First-principles data

compound  symmetry  case  functional  remark  work function [eV]
U3Si  I4/mcm  (101) surface, 7.3 Å film  DFT (LDA)  -  3.66
Ir8Cu  I4/mmm  (100) surface, 16.2 Å film  DFT-r2SCAN  -  4.86
Pt₈Fe  I4/mmm, No. 139  (100) slab, 8.3 Å thick  DFT-HSE06  -  5.02
GaPtS  P2₁, No. 4  (001) slab, 8.4 Å thick  DFT-r2SCAN  doubtful  5.02
Ba2Pt3  Cmce  (110) surface, 7.3 Å film  DFT-PBEsol  -  3.03
WMo2CrN4  P-6m2  (11-20) surface, 7.0 Å film  HSE03+SOC  -  4.42
Sn₄In₂PdSr₂  I4/mmm, No. 139  (101) slab, 17.0 Å thick  DFT-HSE06  -  3.81
ZnLa₈  I4/mmm, No. 139  (110) slab, 7.5 Å thick  DFT-PBEsol  -  2.98
NiAgAl2  P4/mmm  (110) surface, 12.3 Å film  DFT-PBEsol  -  4.64
PtSrGe  P2₁3, No. 198  (001) slab, 9.9 Å thick  DFT-r2SCAN  -  3.28
MgYAuAg  -  (110) film, about 7 Å thick, with Hg for the outermost Ag  DFT-PBEsol  -  3.60
Y2GeAs  -  (010) film, about 11 Å thick (on the ordered crystal's own axes), with Lu for the outermost Y  DFT-HSE06  -  4.11
Ti₅Sb₃  -  (101) thin film, about 7 Å thick, with niobium in place of the outermost titanium  DFT (LDA)  -  3.96
Rh₅Ti  Cmmm, No. 65  (100) slab, 5.7 Å thick  DFT-HSE06  -  4.62
Ti2Ga  Cmcm  (001) surface, 11.3 Å film  DFT (LDA)  -  4.48
AuNbTi  P4/nmm, No. 129  (100) slab, 8.3 Å thick  DFT-PBEsol  -  3.88
InPd₄Y₅  P4/mmm, No. 123  (110) slab, 7.4 Å thick  DFT-r2SCAN  -  3.38
AgZrHfMg  -  (110) thin film, roughly 9 angstroms thick  SG4  -  3.74
CoNi2Ga6  P-3m1  (10-10) surface, 6.9 Å film  DFT-HSE06  -  4.42
La3CoAl3Si2  -  (10-10) film, about 12 Å thick (on the ordered crystal's own axes), with Y for the outermost La  DFT-r2SCAN  -  3.22
AlPd₄Sc₅  P4/mmm, No. 123  (101) slab, 9.7 Å thick  DFT-r2SCAN  -  3.72
Bi₂AuSb  R3̄m, No. 166  (101̄0) slab, 6.2 Å thick  DFT (LDA)  -  4.62
Ti5WCo4  P4/mmm  (101) surface, 11.8 Å film  HISS  -  3.86
PtNi  P3m1, No. 156  (112̄0) slab, 5.3 Å thick  DFT-HSE06  doubtful  4.65